First-principles data

orthorhombic Th2FeReB8 [Amm2] | SCAN (remark: doubtful: it includes the strain energy of another functional's geometry) | alloy formation enthalpy from the Cmmm parent compounds ThReB4 and ThFeB4 -10.08 meV/atom